Computed values

According to r2SCAN, neutral O_i in monoclinic LiSb3O8 in P21/c, monoclinic (48-atom cell, from the pure elements) has a formation energy of 2.4 eV.
According to HSE06, a neutral Nb-on-Al antisite in NbMo11Al4 in I-42m (32-atom cell, from the pure elements) (remark: doubtful: it includes the strain energy of another functional's geometry) has a formation energy of 1.6 eV.
At the r2SCAN+SOC level, a neutral Ir vacancy (site 1 of 2) in Ir in C2/m (27-atom cell, from the pure elements) (remark: doubtful: it includes the strain energy of another functional's geometry) shows a formation energy of 1.5 eV.
According to PET-OMat-S+D3(BJ) (machine-learned potential), neutral Cd_Hg (site 1 of 3) in tetragonal Hg6CdMgS8 in P-42m, tetragonal (32-atom cell, from the pure elements) has a formation energy of -1.0 eV.